monoclinic Al$_3$Ga$_2$InP$_6$ (Cm, No. 8) by PBE+D4 => volume 21.1 Å³ per atom
rhombohedral AlH$_6$La (R$\bar{3}$m, No. 166) by PET-OMAD-S (machine-learned potential) => volume 9.5 Å³ per atom